## In3As2Sb in P3m1, trigonal, (11-20)-oriented surface, film thickness 8.8 Å
DFT-PBE results
ionisation energy: 4.64 eV

## Mg2RbAsS in I-4m2, tetragonal
DFT-PBE results
length of lattice vector a: 4.657 Å
c-axis lattice parameter: 14.34 Å
volumetric mass density: 2.575 g/cm3
average nearest-neighbour interatomic distance: 2.607 Å
avg. distance from Rb to its 4 NNs: 3.293 Å